With harmonic phonons in HSE06 (as a correction to r2SCAN's), we obtain for Cd2GeO4 (R-3) (remark: relaxed again to a volume 11% larger than its try's) a HSE06 mean phonon frequency ⟨ω⟩ of 331 cm^-1, a ZPE (HSE06) of 61.6 meV/atom, a minimum phonon frequency over cell-doubling q-points from HSE06 (negative values denote imaginary frequencies) of 23 cm^-1, a HSE06 maximum phonon frequency ω_max of 805 cm^-1, a 1D u_rms (O, 0 K, HSE06) of 0.0646 Å and a ⟨F⟩_O (HSE06) of 241 N/m. With harmonic phonons in HSE06 (as a correction to r2SCAN's), we obtain for CuInTeS (I2₁2₁2₁, #24) a HSE06 mean phonon frequency ⟨ω⟩ of 146 cm^-1, a ZPE (HSE06) of 27.1 meV/atom, a minimum phonon frequency over cell-doubling q-points from HSE06 (negative values denote imaginary frequencies) of 40 cm^-1, a HSE06 maximum phonon frequency ω_max of 300 cm^-1, a 1D u_rms (Te, 0 K, HSE06) of 0.0393 Å and a ⟨F⟩_Te (HSE06) of 126 N/m.